Calculated properties

compound; case; method; remark; result
cluster of 5 tin atoms on the ruthenium (0001) surface with a quarter monolayer of oxygen ordered (2×2) in hcp hollow sites; lowest flat-lying form; r2SCAN+rVV10; the slab's magnetism may be an artefact; "shortest Sn-Sn distance within the cluster 3.08 Å; shortest distance to a surface Ru atom 2.66 Å; net Bader charge on the cluster 1.97 e; net Hirshfeld spin moment on the cluster 0.0 μB; adhesion energy against the free cluster frozen in this shape (positive if bound) 12.59 eV"
Sn_5 on clean β-Mo2N(001); lowest flat-lying form; PBEsol; -; "shortest Sn-Sn distance within the cluster 3.08 Å; shortest distance to a surface N atom 2.73 Å; net Bader charge on the cluster -0.17 e; net Hirshfeld spin moment on the cluster 0.0 μB; adhesion energy against the free cluster frozen in this shape (positive if bound) 13.42 eV"
a 5-atom Sn cluster on W(110); lowest flat-lying form; r2SCAN+rVV10; -; "shortest Sn-Sn distance within the cluster 3.00 Å; shortest distance to a surface W atom 2.75 Å; net Bader charge on the cluster -0.01 e; net Hirshfeld spin moment on the cluster 0.0 μB; adhesion energy against the free cluster frozen in this shape (positive if bound) 14.61 eV"
a 5-atom Sn cluster on Ta(110); lowest heaped or upright form; r2SCAN+rVV10; -; "shortest Sn-Sn distance within the cluster 2.95 Å; shortest distance to a surface Ta atom 2.76 Å; net Bader charge on the cluster -1.13 e; net Hirshfeld spin moment on the cluster 0.0 μB; adhesion energy against the free cluster frozen in this shape (positive if bound) 11.06 eV"